{"formula": "rhombohedral Be3 Ge4 Sc4", "sg": "#160", "xc": "DFT (r2SCAN)", "net spin moment [μ_B/atom]": 0.00}
{"formula": "cubic perovskite CsCdCl3", "xc": "r²SCAN+rVV10", "net spin moment [μ_B/atom]": 0.00}
{"formula": "orthorhombic B1 H6 Ti1", "sg": "#50", "xc": "r²SCAN+D4", "remark": "the magnetic order is undecided", "net spin moment [μ_B/atom]": 0.12}
{"formula": "EuMgSi", "sg": "Pnma", "xc": "DFT (r2SCAN)", "E_form [eV per atom]": -0.51}
{"formula": "LuPtP", "sg": "P-6m2", "xc": "DFT (r2SCAN)", "net spin moment [μ_B/atom]": 0.00}
{"formula": "monoclinic B2 Ba1 F8", "sg": "#12", "xc": "hybrid DFT (HSE06)", "computed lowest direct bandgap [eV]": 10.65}
{"formula": "Ba2Be3O5", "sg": "P-3c1", "xc": "DFT (r2SCAN)", "shear modulus [GPa]": 50, "modulus of elasticity [GPa]": 128}
{"formula": "SrGeN2", "sg": "P21/c", "xc": "DFT (r2SCAN)", "net spin moment [μ_B/atom]": 0.00}